DFT results

Compound & System & Method & Remark & Al 2p3/2 core-level shift with respect to the substrate line [eV] \\
\hline
hydroxylated α-Al2O3(0001), with 5.1 terminal OH and 5.1 bridging OH per nm² & surface Al atom (bonded to 3 O, and to F of the adsorbate; 1.7 Å below the adsorbate-free surface's top heavy atom) beside reacted HF (split into F (on Al) and H2O (with OH from the slab, with no bond to the surface)), coverage 0.73 per nm² & PBEsol ΔSCF on r2SCAN+rVV10 geometries & its lab check passed, but had no case like this; other products may be lower & 0.25 \\